Calculated properties

HISS predicts that HfIn2Tl (space group #119) has an elastic Debye temperature of 236.3 K.
DFT (PBEsol) gives HfTa3CN3 (space group #38) an elastic Debye temperature of 508.6 K.
DFT (PBEsol) gives Be2Nb (space group #191) an elastic Debye temperature of 724.5 K.
MACE-MPA-0 (machine-learned potential) gives ordered In0.25Ga0.25Al0.5Sb (space group #8) an elastic Debye temperature of 229.8 K.
DFT (PBEsol) gives SrAgNiZn (space group #160) an elastic Debye temperature of 210.3 K.
DFT (PBEsol) gives HfPt2Cu (space group #139) an elastic Debye temperature of 302.6 K.
HSE12s gives Ca2PtPd (space group P4/mmm) an elastic Debye temperature of 221.7 K.
DFT (PBEsol) gives PdPtSi2 (space group #31) an elastic Debye temperature of 371.3 K.